We ran TASK on r2SCAN geometries on the β polymorph of Ga2O3 (C2/m) with 6.3×10²⁰ vanadium atoms per cm³ in place of 1.67% of its gallium atoms (neutral impurity under periodic boundary conditions, site surrounded by 6 O, cell held at the undoped r2SCAN lattice, without spin-orbit coupling) (remark: not checked against measurements) and found that its computed Ē(third-lowest majority-spin in-gap impurity band) − E_VBM is 3.47 eV, its computed bottom of the third-lowest majority-spin impurity band in the gap (above the valence band edge) is 3.47 eV, its computed top of the third-lowest majority-spin impurity band in the gap (above the valence band edge) is 3.47 eV, its filling of the third-lowest majority-spin impurity band in the gap is 0.0 %, its share on V of the third-lowest majority-spin impurity band in the gap is 89 % and its share on V's neighbors of the third-lowest majority-spin impurity band in the gap is 8 %.
When polar orthorhombic ZrO2 (space group 29) with cation-site Ga at 6.25% and compensating O vacancies on 1.56% of the O sublattice (ε = +2% (biaxial), (001) film, Zr30Ga2O63 SQS supercell, uniform P reversal, oxygen moving across the cation planes via a Pbcm structure) is calculated with HSE06 on r2SCAN+rVV10 geometries, the computed electronic band gap (at the transition state) is 4.68 eV.
When a W-on-Ga substitution (WGa) in wurtzite GaN (charge +2, spin 1/2, about Cs symmetry, nucleus: Ga with 4 N at 1.92 to 2.00 Å, 3.27 Å from the atom with the most spin, mean of 2 alike) is calculated with DD-PBE0 on HSE06 geometries (remark: the isotropic part lacks core polarization), the Fermi contact term for ⁶⁹Ga is 113 MHz and the ⁶⁹Ga anisotropic hyperfine parameter b (A∥ = a + 2b) is 6.87 MHz.
We ran DLPNO-CCSD(T)/CBS//B3LYP-D4 plus ωB97M-V/SMD solvation on the wet-etch step in which aqueous F⁻ breaks the Si-Ge bond of the SiGe cluster model SiH2(GeH3)-GeH3 (cluster-continuum, 1 added explicit waters, etchant at 1 M, addition–elimination via an adduct) (remark: this method missed its lab check; the change with temperature is unreliable; with so few waters the barrier may be far off; ωB97M-V's barriers for Ge and SiGe are far above those from measured etch rates) and found that its log10 of the Eyring rate constant per bond (s⁻¹) at 80 °C and 1 M etchant is 4.7.
We ran HSE06 on r2SCAN geometries on a Zn atom (neighbours O at 1.93, 1.94 and 2.00 Å; H at 1.61 Å; nearest metal Zn at 2.51 Å; 1.61 Å from the defect) at an O vacancy holding one H (charge 0; as H on metal; the missing O was bonded to 1 In and 3 Zn; nearest metals Zn at 1.6 Å, In at 2.1 Å, Zn at 2.1 Å, Zn at 2.1 Å and Zn at 3.1 Å) in amorphous indium-zinc oxide (1:3 In:Zn) (remark: not checked against measurements; a learned potential made the glass; it may ionize in a larger cell; the isotropic part lacks core polarization; this form is never the stable one in HSE06) and found that its ⁶⁷Zn isotropic hf coupling is 19.4 MHz, its smallest-magnitude ⁶⁷Zn A-tensor principal component is 16.1 MHz, its intermediate-magnitude principal value of the ⁶⁷Zn hyperfine tensor is 18.1 MHz and its largest-magnitude principal value of the ⁶⁷Zn hyperfine tensor is 24.0 MHz.
We ran HSE06 ΔSCF on r2SCAN geometries on a pair made of a substitutional S atom and a single vacancy (SC–VC) in diamond (C) (charge 0, atom: C with 3 C at 1.51 to 1.57 Å and 1 S at 1.95 Å, 1.9 Å from the defect) (remark: such values missed their lab check; one k-point can split like atoms by about 0.3 eV) and found that its C 1s binding energy shift with respect to the pristine bulk is -0.81 eV.
When a C atom (bonded to H, 2 C and Co; one of 5 alike) of intact adsorbed CoCp2 on pristine (010) facet of Pnma NiSi (smallest lattice constant b) (areal coverage of 0.89 per square nanometer) is calculated with RPBE ΔSCF on r2SCAN+rVV10 geometries (remark: not checked against measurements; the thin slab distorts; the surface is metastable, as it has a lower form; partly dissociated, with a bond stretched by over 18%; a bond of the surface opens), the XPS chemical shift of C 1s vs. C bonded to 4 H in CH4(g) (adsorbate-free surface work function added) is -1.69 eV.
When interstitial H next to interstitial H in ZrSiO4 [I41/amd] (charge +1, spin 1/2, about C1 symmetry, nucleus: O with 1 Si at 1.61 Å and 2 Zr at 2.16 to 2.21 Å, 2.16 Å from the atom with the most spin) is calculated with PBEsol on HSE06 geometries (remark: this charge is never the stable one), the ¹⁷O Fermi contact term is 1.73 MHz, the anisotropic part b of the ¹⁷O hyperfine interaction (A∥ = a_iso + 2b) is -1.23 MHz and the Voronoi atomic spin population ρ is 0.027 electrons.
When a surface Co atom (bonded to H and 9 Co; level with the adsorbate-free surface's top heavy atom; one of 2 alike) beside the adsorbed product of the step NMe2* → MeN=CH2* + H* (earlier: NMe2 is adsorbed alone) on uncovered (0001) face of cobalt (areal coverage of 1.19 per square nanometer) is calculated with PBEsol ΔSCF on r2SCAN+rVV10 geometries (remark: its lab check passed, but had no case like this; the product may have lower forms; about the mean of a spin-split line), the Co 2p3/2 core-level shift with respect to the substrate line is -0.14 eV.
When the reaction HCOOH* → COOH* + H* on Ru(0001) precovered with 9.8 O per nm² (1.02 nm² cell) is calculated with harmonic transition-state theory on rev-vdW-DF2 (remark: this method missed its lab check on clean surfaces' barriers; the barrier may be too high, as the path starts above the reactants' lowest state), the base-10 logarithm of the forward reaction rate constant in s⁻¹ at 200 °C is 1.7, the base-10 logarithm of the forward reaction rate constant in s⁻¹ at 300 °C is 3.6, the base-10 logarithm of the forward reaction rate constant in s⁻¹ at 400 °C is 4.9 and the log₁₀(k_−1/s⁻¹), reverse step, per site with θ = 1 for each reacting adsorbate, T = 300 °C is 4.7.
We ran LDA on r2SCAN+rVV10 geometries on a shorted capacitor of polar (Pca21) Hf0.5Zr0.5O2 (001) between Si-ended CoSi2(001) electrodes (8 cation planes thick, ordered alloy, fluorite-type CoSi2 strained to fit the film, abrupt single-domain model, polarization counted from cubic fluorite, with 1/2 O removed and 1/2 F added for each outermost cation at its top interface, at the top electrode) (remark: the same calculation in r2SCAN+rVV10 missed its lab check; the electrode is strained by up to 5.1%; includes any change in the interface's bonding) and found that its change in electron barrier height on polarisation reversal (pointing away from the electrode minus towards it) is -0.62 eV.
We ran r2SCAN+rVV10//rev-vdW-DF2 on Al(Me-amd)(CH3)2 adsorbed on Al/Ni-terminated NiAl(110) (Me-amd: N,N'-dimethylacetamidinate) (remark: the same calculation in rev-vdW-DF2 missed its lab check on binding energies) and found that its free energy of adsorption with harmonic vibrational contributions at 200 °C and 10 Pa is 0.13 eV.
We ran r2SCAN+rVV10 on rescaled rev-vdW-DF2 geometries on inward diffusion of O at the Si-terminated ZrSi2(021) surface (axes c < a < b, 1.6 O atoms/nm², from its most stable site up to 2.58 Å deep to that 2.58 to 5.16 Å deep) (remark: not checked against measurements; not the effective barrier, as the route passes a lower minimum that would trap the atom) and found that its energy of the saddle point relative to the starting site, without zero-point energy is 1.21 eV.
We ran HSE06 on r2SCAN+rVV10 geometries on (Sr, Ta):Hf0.5Zr0.5O2, antipolar orthorhombic Pbca, Sr/(all cations) = 3.12%, Ta/(all cations) = 6.25% (relaxed lattice parameters and positions (zero stress), one Zr15Hf14Ta2SrO64 SQS, no configurational averaging) (remark: not checked against measurements) and found that its shift of the highest occupied level from its position in the polar Pca2_1 phase, using anion alignment is 0.01 eV and its lowest unoccupied level relative to that of the polar Pca21 phase, aligned at the anions is -0.04 eV.
We ran DFT (r2SCAN) on a Mn interstitial defect (Mn_i) in hexagonal AlV2C [P63/mmc] and found that its magnetic moment on the Mn atom is 2.40 μB, its relaxation volume is 14.1 Å3, its d_min(Mn-Al) is 2.18 angstrom and its d_min(Mn-V) is 2.45 angstrom.
We ran r2SCAN+rVV10 on a short-circuited WN(0001)/Al0.86Sc0.14N(0001)/WN(0001) capacitor with a wurtzite film and N-terminated electrodes (8 cation planes thick, ordered alloy with zigzag chains of the rarer cation, NiAs-type WN strained to fit the film, abrupt single-domain model, at the interface that the polarization points away from) (remark: not checked against measurements; an electrode reconstructed) and found that its N_contacts/A for Sc(film)–N(electrode) is 1.6 per nm², its shortest Sc(film)–N(electrode) distance is 2.16 angstrom, its average Sc(film)–N(electrode) contact distance is 2.16 angstrom, its N_contacts/A for Sc(film)–W(electrode) is 4.9 per nm², its shortest Sc(film)–W(electrode) distance is 3.45 angstrom and its average Sc(film)–W(electrode) contact distance is 3.69 angstrom.